Task: estimate the DFT-HSE06 result for ordered ZnSe0.4Te0.6 (R3m, No. 160).
Answer: theoretical electronic band gap 1.55 eV

Task: estimate the DFT-HSE06 result for Sc2InN3 (C2/c).
Answer: theoretical electronic band gap 2.51 eV

Task: estimate the DFT-HSE06 result for Al2Ni3In (R-3m).
Answer: theoretical electronic band gap 0.00 eV

Task: estimate the r2SCAN+D3(BJ)-ATM result for Na2ZnSiS4 (I-4).
Answer: theoretical electronic band gap 3.89 eV

Task: estimate the DFT-HSE06 result for TiCuAl4 (P3m1).
Answer: theoretical electronic band gap 0.00 eV

Q: What does PBE0 give for ZrPtPb (F-43m) (on the lattice of ZrPtSn)?
A: The theoretical electronic band gap is 1.78 eV.

Task: estimate the HLE17 result for Rb2NaAgTiS4 (C222).
Answer: theoretical electronic band gap 2.04 eV

Q: What does QSGW give for K2CdSnO4 (I-4)?
A: The theoretical electronic band gap is 4.88 eV.

Task: estimate the GW (G0W0 from HSE06) result for AlGa2P2Sb (Cm, No. 8).
Answer: theoretical electronic band gap 1.72 eV

Q: What does DFT-HSE06 give for PdRu2Si2 (P4/mbm, No. 127)?
A: The theoretical electronic band gap is 0.00 eV.

Task: estimate the optB86b-vdW result for CFO3Rb2Tl (P21/m, No. 11).
Answer: theoretical electronic band gap 3.38 eV

Task: estimate the SCAN+rVV10 result for Ti3Fe (Immm).
Answer: theoretical electronic band gap 0.00 eV

Task: estimate the LMBJ result for Rb2CaThTe4 (P2/m).
Answer: theoretical electronic band gap 2.05 eV

Task: estimate the HSE12s result for D03 Fe3Ga (Fm-3m, No. 225).
Answer: theoretical electronic band gap 0.00 eV

Q: What does PBE0 give for 3R-MoTe2 (R3m, No. 160)?
A: The theoretical electronic band gap is 1.89 eV.
In the lab, MoTe2 (P63/mmc) shows a band gap of 1.04 eV (unstrained, layered flake in photodetector).

Task: estimate the optB88-vdW result for Lu4N2S2Se (C2/m).
Answer: theoretical electronic band gap 1.48 eV

Q: What does MS0 give for Cu2GaZr (P63/mmc, No. 194)?
A: The theoretical electronic band gap is 0.00 eV.

Q: What does HSE12 give for Ca2Pt5AuAl4 (Cmmm)?
A: The theoretical electronic band gap is 0.00 eV.

Task: estimate the DFT-HSE06 result for CuGeTi (P-62m, No. 189) (on the lattice of TiPdGe).
Answer: theoretical electronic band gap 0.00 eV

Q: What does HSEsol give for BCuHg2S4 (I-4, No. 82)?
A: The theoretical electronic band gap is 1.37 eV.

Task: estimate the CAM-B3LYP result for BeO (P42/mnm, No. 136) (+2% biaxial strain in the (110) plane).
Answer: theoretical electronic band gap 12.21 eV
Experimentally, unstrained BeO (P63mc) has a band gap of 10.4 eV.

Q: What does DFT-HSE06 give for IrP2RhS2 (P21, No. 4)?
A: The theoretical electronic band gap is 2.53 eV.

Task: estimate the DFT-HSE06 result for stannite Cu2GeS4Zn (+0.8% uniaxial strain along [001]).
Answer: theoretical electronic band gap 1.70 eV
Experiment gives unstrained Cu2GeS4Zn (stannite, I-42m) a band gap of 2.25 eV (300 K, direct).

Q: What does MS2 give for B2NP (P-4m2, No. 115) (at 2 GPa)?
A: The theoretical electronic band gap is 0.88 eV.

Task: estimate the DFT-HSE06 result for AlO3Sr (Pm-3m, No. 221) (+3% shear strain between [110] and [001]).
Answer: theoretical electronic band gap 0.00 eV

Q: What does CAM-B3LYP give for Hg2SSeSnTe (P21, No. 4) (at 1 GPa)?
A: The theoretical electronic band gap is 2.98 eV.

Q: What does HISS+SOC give for CScY (P2/m, No. 10) (+2.4% uniaxial strain along [010], other dimensions held)?
A: The theoretical electronic band gap is 0.00 eV.

Q: What does vdW-DF2 give for PdSe (P42/mmc, No. 131) (at 3 GPa)?
A: The theoretical electronic band gap is 0.00 eV.
In experiments on PdSe (B34, P42/m), the band gap is 0.2 eV (polycrystal, thermal gap, n-type).

Task: estimate the TASK result for sphalerite-type CdTe (-2% biaxial strain in the (110) plane).
Answer: theoretical electronic band gap 1.87 eV
Measurements on unstrained CdTe (cubic, F-43m) find a band gap of 1.45 eV.

Task: estimate the optB88-vdW result for CdMgSSe2Zn (Cc, No. 9) (-0.75% uniaxial strain along [010]).
Answer: theoretical electronic band gap 1.52 eV

Task: estimate the DFT-HSE06 result for AlGa2MoSc2 (C2/m, No. 12).
Answer: theoretical electronic band gap 0.00 eV

Q: What does DFT-HSE06 give for AsBe2Na2Sb (P-6m2, No. 187) (1 + 1 superlattice)?
A: The theoretical electronic band gap is 1.32 eV.